Within r2SCAN+rVV10, MgPtPb (F-43m) is found to have a total magnetic moment per atom of 0.00 Bohr magnetons per atom.
Within r2SCAN, rhombohedral Sr3YRhO6 (R-3c) is found to have a lattice thermal conductivity along the most conductive direction at 300 K (BTE, r2SCAN) of 8.49 W/(m K), a MFP below which phonons contribute 50% of κ_lat at 300 K (r²SCAN, BTE) of 22.0 nm, an isotopically pure average lattice thermal conductivity at 300 K (r2SCAN, BTE) of 6.00 W/(m K) and a four-phonon scattering rate of heat-carrying phonons normalized to their total rate at 300 K (Boltzmann equation, r2SCAN functional) of 6 %.
rhombohedral Ca5La4Pd6 (R3) was studied in PET-OMat, Reuss's bound at 300 K, on a structure that the potential relaxed and DFT didn't, where its MLFF Reuss bound on the bulk modulus at T = 300 K equals 40.9 GPa.
Within r2SCAN, cubic LiPdZn2 (Fm-3m) is found to have a formation energy per atom of -0.46 eV/atom.
Within r2SCAN, cubic CaMgCd4 (F-43m) is found to have a ρ of 6.03 g/cm^3, an energy relative to the most stable decomposition products of 58 meV per atom, a cohesive energy of 1.54 eV/atom and a Fermi-level density of states of 0.32 per eV per atom.
RbNa2Nb3O9 (P3c1) was studied in HSE06, where its calculated energy gap equals 3.89 eV.
rhombohedral LuBiTe3 (R3m) was studied in r2SCAN+D4, where its ρ equals 7.49 g/cm^3 and its energy relative to the most stable decomposition products equals 23 meV per atom.
Within r2SCAN+rVV10, from the optical spectrum, monoclinic ordered Ga0.875Al0.125 (Pm) (wavelength: 633, thickness: 10) is found to have a conduction-electron plasma energy of 4.66 eV.
Within PBEsol, trigonal CuSn3S8 (P-3m1) is found to have an average volume per atom of 19.9 Å³/atom.
Within r2SCAN+rVV10, orthorhombic Na2CuAs (Cmcm) is found to have a DOS effective mass of electrons mde of 0.52 m0, a m*e along the lightest axis of 0.14 m0, an electron effective mass in the heaviest direction of 0.92 m0, an energy of the next band above the CBM at the same k-point, relative to the CBM of 0.05 eV, a hole DOS mass of 1.18 m0 and a mh* along the lightest direction of 0.29 m0.
Within phonons alone in r2SCAN, at 300 K, tetragonal Li4PdH4 (I4/mmm) is found to have a r2SCAN electron mean free path at 300 K of 39.2 nm.
Within r2SCAN, NaBaI3 (Pnma) is found to have a formation energy per atom of -1.84 eV/atom.
tetragonal MgSiTe5 (I-4) was studied in DD-RSH-CAM with spin-orbit coupling, where its calculated DD-RSH-CAM Eg(min. direct) − Eg(fundamental) equals 0.06 eV.
tetragonal Lu2RhIn8 (P4/mmm) was studied in r2SCAN, where its ρ equals 9.07 g/cm^3, its energy relative to the most stable decomposition products equals -2 meV per atom, its cohesive energy equals 3.48 eV/atom and its Fermi-level density of states equals 0.38 per eV per atom.
Within r2SCAN, orthorhombic SrPbAlNbO6 (Imm2) is found to have a maximum magnetic moment on an individual atom of 0.71 μB, a net magnetization of 0.00 T and an energy by which FM order is favored over the best competing order of -6 meV per magnetic atom.
Within PBEsol, SrLaAl4 (R-3m) is found to have a ρ of 4.15 g/cm^3 and a Fermi-level density of states of 0.48 per eV per atom.